Computed values

Compound; Space group; Case; Method; Remark; Result
diamond cubic Si; Fd-3m; Sn–vacancy pair, charge 0, spin 1, about D3d symmetry, nucleus: Si with 3 Si at 2.35 to 2.40 Å and 1 Sn at 2.86 Å, with the most spin, mean of 6 alike; PBEsol on HSE06 geometries; the ground state is unsure; local spin population from Voronoi analysis 0.145 electrons
bixbyite In2O3; Ia-3; vacancy of In next to a vacancy of O, charge 0, spin 1/2, on the In site with 6 O at a mean 2.19 Å, about C1 symmetry, nucleus: In with 6 O at 2.05 to 2.28 Å, 2.28 Å from the atom with the most spin; PBEsol on HSE06 geometries; this charge is never the stable one; local spin population from Voronoi analysis -0.005 electrons
β-Si3N4; -; Al substitutional on Si, charge 0, spin 1/2, about Cs symmetry, nucleus: Si with 4 N at 1.72 to 1.74 Å, 4.31 Å from the atom with the most spin, mean of 2 alike; r²SCAN on HSE06 geometries; -; local spin population from Voronoi analysis -0.001 electrons
4H-SiC; P63mc; interstitial Si, 4H polytype, charge -1, spin 1/2, about C1 symmetry, nucleus: Si with 2 C at 1.84 to 1.87 Å and 4 Si at 2.04 to 2.55 Å, part of the defect, 2.04 Å from the atom with the most spin; PBEsol on HSE06 geometries; this charge is never the stable one; local spin population from Voronoi analysis 0.039 electrons
α-quartz SiO2; P3221; Nb on Si's site, charge -1, spin 1, about C2 symmetry, nucleus: Nb with 4 O at 1.97 to 2.02 Å, part of the defect and with the most spin; r²SCAN on HSE06 geometries; -; local spin population from Voronoi analysis 1.520 electrons
zinc-blende Si0.5Ge0.5; -; missing Ge atom, an ordered alloy, charge -3, spin 1/2, about C2v symmetry, nucleus: Ge with 4 Si at 2.41 to 2.46 Å, 4.35 Å from the atom with the most spin, mean of 4 alike; r²SCAN on HSE06 geometries; "a lower, rearranged state exists; the state is in doubt"; local spin population from Voronoi analysis 0.013 electrons
ordered Hf0.5Zr0.5O2; Pc; F substitutional on O next to a H interstitial defect, polar orthorhombic phase, Hf and Zr in alternate (001) planes, charge +1, spin 1/2, on the O site with 1 Hf and 2 Zr at a mean 2.11 Å, about C1 symmetry, nucleus: Zr with 7 O at 2.07 to 2.21 Å, 3.34 Å from the atom with the most spin; PBEsol on HSE06 geometries; this charge is never the stable one; local spin population from Voronoi analysis 0.108 electrons
InGaZnO4; P2/m; F substitutional on O next to a Li substitutional on Zn, Ga and Zn ordered in rows, charge +1, spin 1/2, on the O site with 3 In and 1 Zn at a mean 2.12 Å, about Cs symmetry, nucleus: F with 1 Li at 2.08 Å and 3 In at 2.28 to 2.32 Å, part of the defect, 2.83 Å from the atom with the most spin; r²SCAN on HSE06 geometries; -; local spin population from Voronoi analysis 0.003 electrons
diamond-cubic Ge; Fd-3m; vacancy of Ge next to a vacancy of Ge, at the measured lattice, charge -3, spin 1/2, about C1 symmetry, nucleus: Ge with 4 Ge at 2.45 to 2.52 Å, 2.52 Å from the atom with the most spin; DD-PBE0 on HSE06 geometries; "probably depends on the cell's size; sensitive to the k-mesh"; local spin population from Voronoi analysis 0.037 electrons
monoclinic HfO2; P21/c; C on O's site next to N on O's site, charge 0, spin 1/2, on the O site with 4 Hf at a mean 2.20 Å and the O site with 3 Hf at a mean 2.08 Å, about C1 symmetry, nucleus: Hf with 6 O at 2.02 to 2.36 Å and 1 C at 2.31 Å, 2.31 Å from the atom with the most spin; DD-PBE0 on HSE06 geometries; this charge is never the stable one; local spin population from Voronoi analysis 0.035 electrons
Si2N2O; Cmc21; antisite O on the N sublattice next to a missing N atom, charge -1, spin 1/2, about C1 symmetry, nucleus: Si with 1 O at 1.70 Å, 1 N at 1.88 Å and 2 Si at 2.25 to 2.36 Å, with the most spin; r²SCAN on HSE06 geometries; -; local spin population from Voronoi analysis 0.338 electrons
zircon-type HfSiO4; -; missing O atom, charge -1, spin 1/2, about Cs symmetry, nucleus: Hf with 7 O at 2.11 to 2.26 Å, 3.36 Å from the atom with the most spin; r²SCAN on HSE06 geometries; this charge is never the stable one; local spin population from Voronoi analysis 0.235 electrons
rutile SnO2; P42/mnm; N on O's site, charge 0, spin 1/2, about C2v symmetry, nucleus: Sn with 5 O at 2.03 to 2.07 Å and 1 N at 2.10 Å, 2.1 Å from the atom with the most spin; HSE06; -; "local spin population from Voronoi analysis -0.004 electrons; net s-electron spin within the atom's projector augmented-wave sphere -0.007 electrons; net p-electron spin within the atom's projector augmented-wave sphere -0.008 electrons; d-orbital spin population in the atom's PAW sphere 0.002 electrons; f-orbital spin population in the atom's PAW sphere 0.003 electrons"